Calculated properties

With r2SCAN+U, we obtain for FeY₂Rb₂O₅ (P1) a largest local moment of 3.33 μ_B, a Js of 0.00 T and a FM stabilisation energy against the most favourable competing order of -53 meV per magnetic atom.

With PBE, we obtain for Co₂Ta₂HfSi₃ (Cmcm) a ΔEf of -0.7 eV/atom.